{"formula": "CdB2TiO6", "sg": "R-3", "xc": "r2SCAN", "remark": "without LO-TO splitting", "highest zone-center phonon frequency [cm-1]": 1220}
{"formula": "GaInSeTe", "sg": "P3m1", "case": "-1.5% biaxial strain in the (0001) plane", "xc": "HSE06+D3", "remark": "without LO-TO splitting", "highest zone-center phonon frequency [cm-1]": 264}
{"formula": "ZnTaPt2", "sg": "Pmm2", "xc": "PBEsol", "remark": "without LO-TO splitting", "highest zone-center phonon frequency [cm-1]": 192}
{"formula": "ZnCu₂SiSSe₃", "sg": "Cm", "xc": "PBE0", "remark": "without LO-TO splitting", "highest zone-center phonon frequency [cm-1]": 475}
{"formula": "TiZr₂HfN₄", "sg": "Pmmm", "xc": "SevenNet-l3i5 (machine-learned potential)", "remark": "without LO-TO splitting", "highest zone-center phonon frequency [cm-1]": 541}
{"formula": "Cd₄S₂SeTe", "sg": "Cm", "xc": "MACE-MPA-0 (machine-learned potential)", "remark": "without LO-TO splitting", "highest zone-center phonon frequency [cm-1]": 246}
{"formula": "CuNiHfSi₂", "sg": "I-4m2", "xc": "PBEsol", "remark": "without LO-TO splitting", "highest zone-center phonon frequency [cm-1]": 531}
{"formula": "LiAlS2", "sg": "P3m1", "xc": "r2SCAN", "remark": "without LO-TO splitting", "highest zone-center phonon frequency [cm-1]": 472}